At the GGA-PBEsol level, a single Co_ad on Co-substituted Al(111) (top-layer Co atomic fraction 0.25) (remark: a lower site may have been missed; the adatom is metastable, as it's lower once it enters or rearranges the surface; the adatom is partly embedded, or the surface buckles under it; probably depends on the cell's size; the clean slab's structure differs between functionals; the added element's arrangement is assumed) shows a nearest-neighbor Al distance at the lowest-energy site of 2.27 Å, a zad − z_top(clean) at the lowest-energy site of -0.93 Å, a Bader partial charge at the energetically preferred site of -2.43 e and a magnitude of the Hirshfeld atomic spin population N↑ − N↓ of the adatom at the minimum-energy site of 0.00 Bohr magnetons.
At the rev-vdW-DF2 level, a single Au adatom on clean RuAl(110) shows a nearest-neighbor Al distance at the lowest-energy site of 2.59 Å, a zad − z_top(clean) at the lowest-energy site of 2.12 Å, a Bader partial charge at the energetically preferred site of -0.51 e and a magnitude of the Hirshfeld atomic spin population N↑ − N↓ of the adatom at the minimum-energy site of 0.00 Bohr magnetons.